Calculated properties

PBEsol on HSE06 geometries gives an O vacancy (charge 0; 5.6 Å into the amorphous SiO2 from the interface; nearest its centre are Si at 1.3 Å, Si at 1.3 Å and O at 2.3 Å) in a stack of atomistic model 3 of SiO$_{2}$ on the (001) surface of silicon (remark: atoms' shifts narrowly missed their lab check; one small model of the interface) a defect-induced Si 2p XPS binding energy shift in the initial-state approximation, averaged over 2 atoms located 1.3 Å from the center of the defect of -0.02 eV, a defect-induced O 1s XPS binding energy shift in the initial-state approximation, averaged over 2 atoms located 2.3 Å from the center of the defect of 0.15 eV, a change in initial-state O 1s binding energy caused by the defect at one atom 2.4 Å from its centre of 0.10 eV, a defect-induced O 1s XPS binding energy shift in the initial-state approximation, averaged over 3 atoms located 2.5 Å from the center of the defect of 0.03 eV, a change in initial-state Si 2p binding energy caused by the defect at one atom 3.7 Å from its centre of 0.16 eV and a change in initial-state O 1s binding energy caused by the defect at one atom 3.7 Å from its centre of 0.05 eV.
PBEsol on r2SCAN geometries gives La on Si's site (2.9 Å into the amorphous SiO2 from the electrode's outer plane; nearest its centre are La at 0.0 Å, O at 2.2 Å and O at 2.3 Å) in a stack of TiN(001)–amorphous SiO$_{2}$–TiN(001) junction with O added at an areal density of 1.7 nm⁻² (remark: atoms' shifts narrowly missed their lab check; one small model of the interface; atoms move off their sites) a change in initial-state Si 2p binding energy caused by the defect at one atom 3.4 Å from its centre of -0.44 eV, a change in initial-state Ti 2p binding energy caused by the defect at one atom 3.4 Å from its centre of -0.33 eV, a change in initial-state Ti 2p binding energy caused by the defect at one atom 3.5 Å from its centre of 0.26 eV, a defect-induced initial-state Si 2p binding-energy shift for one atom 3.6 Å from the defect center (lower-valued of 2 site types at that distance) of 0.26 eV, a defect-induced chemical shift of the silicon 2p binding energy (initial state, one atom, higher-valued of 2 environments at 3.6 Å from the defect centre) of 0.47 eV and a change in initial-state O 1s binding energy caused by the defect at one atom 3.6 Å from its centre of 0.00 eV.
PBEsol on HSE06 geometries gives interstitial H (charge -1; 2.1 Å into the amorphous SiO2 from the interface at the Si face (0001) of 4H-SiC; nearest its centre are H at 0.0 Å, Si at 1.5 Å and H at 1.9 Å) in a stack of nitrided SiO2 on the polar faces of 4H-SiC (remark: atoms' shifts narrowly missed their lab check; one small model of the interface) a change in initial-state Si 2p binding energy caused by the defect at one atom 1.5 Å from its centre of -1.73 eV, a change in initial-state O 1s binding energy caused by the defect at one atom 2.2 Å from its centre of -1.80 eV, a change in initial-state C 1s binding energy caused by the defect at one atom 2.4 Å from its centre of -0.66 eV, a change in initial-state N 1s binding energy caused by the defect at one atom 2.4 Å from its centre of -1.64 eV, a change in initial-state O 1s binding energy caused by the defect at one atom 2.4 Å from its centre of -1.31 eV and a change in initial-state O 1s binding energy caused by the defect at one atom 2.7 Å from its centre of -0.50 eV.
PBEsol on HSE06 geometries predicts that a Si vacancy (charge -2; 0.7 Å into the Si0.5Ge0.5 from the interface; nearest its centre are Si at 1.7 Å, Ge at 2.0 Å and Si at 2.0 Å) in a stack of pseudomorphic Si$_{0.5}$Ge$_{0.5}$/Si(001) (remark: atoms' shifts narrowly missed their lab check; one small model of the interface) has a change in initial-state Si 2p binding energy caused by the defect at one atom 1.7 Å from its centre of 0.23 eV, a change in initial-state Ge 2p binding energy caused by the defect at one atom 2.0 Å from its centre of -0.79 eV, a change in initial-state Si 2p binding energy caused by the defect at one atom 2.0 Å from its centre of -0.14 eV, a change in initial-state Ge 2p binding energy caused by the defect at one atom 2.1 Å from its centre of -1.04 eV, a defect-induced initial-state Ge 2p binding-energy shift for one atom 3.5 Å from the defect center (lower-valued of 2 site types at that distance) of -0.41 eV and a defect-induced chemical shift of the germanium 2p binding energy (initial state, one atom, higher-valued of 2 environments at 3.5 Å from the defect centre) of -0.29 eV.